DFT results

At the PET-OMAD-S (machine-learned potential) level, SnGe₂Si₂ (R3m, No. 160) (-3.6% biaxial strain in the (0001) plane) shows a total energy per atom referenced to zero strain of 19.55 meV atom⁻¹ and a half-trace of the in-plane stress tensor (compression negative) of -3.058 GPa.

At the PBE level, In₂TlGaTe₄ (I222, No. 23) (-3.6% biaxial strain in the (100) plane) shows a total energy per atom referenced to zero strain of 11.76 meV atom⁻¹ and a half-trace of the in-plane stress tensor (compression negative) of -1.646 GPa.